Simulation summary

formula, system, functional, remark, ¹⁷O quadrupole coupling constant (C_Q) [MHz], asymmetry parameter η of the electric field gradient tensor
amorphous InGaZnO4, "O atom (bonded to 1 In, 1 Ga and 1 Zn at 1.81 to 2.08 Å), defect-free, quenched sample 6", DFT (r2SCAN), such values missed their lab check; a learned potential made the glass, -3.15, 0.82